DFT results

rock-salt MgS (Fm-3m), Mg vacancy defect
functional: r2SCAN with HSE06 band edges
(+3/+2) defect level above the top of the valence band: 0.02 eV
(+3/+2) defect level below the bottom of the conduction band: 3.79 eV
(+2/-1) defect level above the top of the valence band: 0.68 eV
(+2/-1) defect level below the bottom of the conduction band: 3.13 eV
(-1/-2) defect level above the top of the valence band: 1.02 eV
(-1/-2) defect level below the bottom of the conduction band: 2.79 eV

CaIn2S4 (Cccm), N substitutional on S, site 8l at 0.21 0.93 0
functional: r2SCAN with HSE06 band edges
remark: further charges may be stable
(+2/+1) defect level above the top of the valence band: 0.70 eV
(+2/+1) defect level below the bottom of the conduction band: 2.41 eV
(+1/-1) defect level above the top of the valence band: 1.26 eV
(+1/-1) defect level below the bottom of the conduction band: 1.85 eV

alpha-quartz SiO2 (P3221), S-Hf pair (S_O–Hf_Si)
functional: r²SCAN
remark: the host may rearrange around Hf_Si–S_O(+2)
(+2/+1) defect level above the top of the valence band: 0.21 eV

ScAlN2 (Pmc21), Mg on Sc's site
functional: HSE
remark: further charges may be stable
(0/-1) defect level above the top of the valence band: 0.56 eV
(0/-1) defect level below the bottom of the conduction band: 3.67 eV

m-ZrO2, Ge-C pair (Ge_Zr–C_O)
functional: r²SCAN
(+4/+2) defect level above the top of the valence band: 1.76 eV
(+2/-2) defect level above the top of the valence band: 2.53 eV

Ra2In2O5 (Ima2), Ra antisite on the In site, site 4b at 0.25 0.56 0.02
functional: HSE
remark: further charges may be stable
(0/-1) defect level above the top of the valence band: 0.83 eV
(0/-1) defect level below the bottom of the conduction band: 1.06 eV

Cu2Al2Se3S (C2), F substitutional on Se, site 2a at 0 0.73 0
functional: r2SCAN with HSE06 band edges
(+1/-1) defect level above the top of the valence band: 1.86 eV
(+1/-1) defect level below the bottom of the conduction band: 0.60 eV

monoclinic Ga2O3, Si-C pair (Si_Ga–C_O)
functional: PBE0
(+1/0) defect level above the top of the valence band: 3.39 eV
(0/-1) defect level above the top of the valence band: 3.99 eV

Mg2ZnN2 (I4/mmm), Mg interstitial
functional: r2SCAN with HSE06 band edges
remark: further charges may be stable
(+2/+1) defect level above the top of the valence band: 1.18 eV
(+2/+1) defect level below the bottom of the conduction band: 0.15 eV
(+1/0) defect level below the bottom of the conduction band: 0.04 eV

tetragonal SrTiO3 (I4/mcm), O vacancy, site 4a at 0 0 0.25
functional: HSE
remark: further charges may be stable; By its imaginary polar vibration the perfect crystal would distort at 0 K, and these numbers are for the undistorted form
(+2/+1) defect level above the top of the valence band: 3.39 eV
(+2/+1) defect level below the bottom of the conduction band: 0.00 eV
(+1/0) defect level above the top of the valence band: 3.39 eV
(+1/0) defect level below the bottom of the conduction band: 0.00 eV

zinc-blende SiGe, O-vacancy pair (O_i–v_Si), an ordered alloy
functional: HSE
remark: v_Si–O_i(0) can rearrange into a lower defect; at or just beyond a band edge in HSE06
(+1/0) defect level above the top of the valence band: -0.09 eV
(+1/0) defect level below the bottom of the conduction band: 1.18 eV

calcium titanate-type MgAl2O4, interstitial H
functional: r2SCAN with HSE06 band edges
remark: further charges may be stable
(+1/-1) defect level above the top of the valence band: 5.31 eV
(+1/-1) defect level below the bottom of the conduction band: 1.80 eV

CdMoTeO6 (P-421m), Te antisite on the Mo site
functional: r2SCAN+rVV10 with HSE06 band edges
(+2/0) defect level above the top of the valence band: 1.09 eV
(+2/0) defect level below the bottom of the conduction band: 3.23 eV
(0/-2) defect level above the top of the valence band: 2.63 eV
(0/-2) defect level below the bottom of the conduction band: 1.69 eV

RhSbP (P21/c), Se substitutional on P
functional: r2SCAN with HSE06 band edges
remark: further charges may be stable
(+1/0) defect level above the top of the valence band: 0.61 eV
(+1/0) defect level below the bottom of the conduction band: 0.12 eV

In2Se3 (Cc), Se vacancy defect, site 4a at 0.12 0.42 0.35
functional: DD-RSH-CAM
(+2/0) defect level above the top of the valence band: 0.27 eV
(+2/0) defect level below the bottom of the conduction band: 1.55 eV

LaCuOSe (P4/nmm), O vacancy
functional: HSE
remark: further charges may be stable
(+2/+1) defect level above the top of the valence band: 0.86 eV
(+2/+1) defect level below the bottom of the conduction band: 1.86 eV
(+1/0) defect level above the top of the valence band: 1.85 eV
(+1/0) defect level below the bottom of the conduction band: 0.87 eV